When a (110)-oriented Sc$_{4}$InN$_{5}$ surface in I4/mmm (slab thickness = 6.8 Å) is calculated with PET-OMAD-S (machine-learned potential), the surface energy is 1.21 J m⁻².

We ran PBE+D3(BJ) on a silver dopant on a cadmium site (Ag$_{\mathrm{Cd}}$) (next to 3 S and 3 Se) in Cd$_{4}$Mg$_{2}$S$_{3}$Se$_{3}$ in P$\bar{3}$m1 (x_Ag = 25%) (remark: doubtful) and found that its density of electronic states g(E) within roughly 0.4 eV on either side of the Fermi level is 0.301 states/eV per atom.

We ran PET-OMat-S (machine-learned potential) on ScCoSi in Pnma and found that its formation energy per atom is -0.84 eV/atom.

We ran GGA-PBE on Nb substituting for W in W2MoSi6 in C222 (12.5% Nb) and found that its lattice parameter along the a axis is 4.635 Å, its lattice parameter b is 8.046 Å, its unit cell dimension c is 6.614 Å, its mean dopant–neighbour distance over the 10 closest atoms is 2.650 Å and its atomic volume change ΔΩ/Ω$_{0}$ is 0.579 %.